First-principles data

uncovered (111) face of copper, surface Cu atom (bonded to 9 Cu, and to O of the adsorbate; 0.1 Å above the adsorbate-free surface's top heavy atom) beside intact adsorbed ethylene glycol, adsorbed at a surface density of 1.14 × 10¹⁴ per cm² by r2SCAN ΔSCF on r2SCAN+rVV10 geometries → core-level Cu 2p3/2 binding energy (from the Fermi level, calibrated to one measured line) 932.42 eV, core-level Cu 2p3/2 binding-energy shift (relative to the substrate's own line) -0.38 eV, initial-state part of the Cu 2p3/2 shift (relative to the substrate's own line) -0.38 eV, final-state (screening) part of the Cu 2p3/2 shift (relative to the substrate's own line) 0.00 eV